Computed values

At the DFT (r2SCAN) level, the (111) face of Li2Pt3P (P4_332) (remark: on the Li2Pt3P side of (111), with the saddle 0.66 eV below the gas) shows a barrier to splitting gaseous H2O in r2SCAN of 0.00 eV.
According to DFT (r2SCAN), the (110) face of PtCd4 (Im-3m) (remark: on (110), O nearest to Cd, H to Pt) has a barrier to splitting gaseous H2O in r2SCAN of 0.38 eV, a barrier to splitting adsorbed H2O in r2SCAN of 0.71 eV and a transition-state energy for splitting H2O in r2SCAN of 0.38 eV.
According to DFT (r2SCAN), the (001) face of Ni8N (Pmma) (remark: on (001), O next to Ni, H to N) has a barrier to splitting gaseous H2O in r2SCAN of 0.67 eV, a barrier to splitting adsorbed H2O in r2SCAN of 0.87 eV, a transition-state energy for splitting H2O in r2SCAN of 0.67 eV and an energy of H2O's fragments side by side in r2SCAN of 0.39 eV.
At the DFT (r2SCAN) level, the (001) face of Pd3Tl (Pmm2) (remark: on the Pd3Tl side of (001), next to Pd) shows a barrier to splitting gaseous H2O in r2SCAN of 0.47 eV, a barrier to splitting adsorbed H2O in r2SCAN of 0.89 eV, a transition-state energy for splitting H2O in r2SCAN of 0.47 eV and an energy of H2O's fragments side by side in r2SCAN of -0.15 eV.
At the DFT (r2SCAN) level, the (100) face of gamma′-tetranickel nitride (remark: on the Ni side of (100), with the saddle 0.24 eV below the gas) shows a barrier to splitting gaseous H2O in r2SCAN of 0.00 eV.
At the DFT (r2SCAN) level, the (001) face of Sc2RhAu2 (I4/mmm) (remark: on (001), O next to Sc, H to Au and Sc) shows a barrier to splitting gaseous H2O in r2SCAN of 0.63 eV, a barrier to splitting adsorbed H2O in r2SCAN of 0.87 eV, a transition-state energy for splitting H2O in r2SCAN of 0.63 eV and an energy of H2O's fragments side by side in r2SCAN of -0.41 eV.
According to DFT (r2SCAN), the (151) surface of Pt3Si (Cmcm) (remark: on (151), O next to Si, H to Pt) has a barrier to splitting gaseous H2O in r2SCAN of 0.05 eV, a barrier to splitting adsorbed H2O in r2SCAN of 0.49 eV, a transition-state energy for splitting H2O in r2SCAN of 0.05 eV and an energy of H2O's fragments side by side in r2SCAN of -0.74 eV.
At the DFT (r2SCAN) level, the (112) face of Pt2CoGa (I4/mmm) (remark: on (112), O next to Co, H to Pt) shows a barrier to splitting gaseous H2O in r2SCAN of 0.25 eV, a barrier to splitting adsorbed H2O in r2SCAN of 0.84 eV, a transition-state energy for splitting H2O in r2SCAN of 0.25 eV and an energy of H2O's fragments side by side in r2SCAN of -0.08 eV.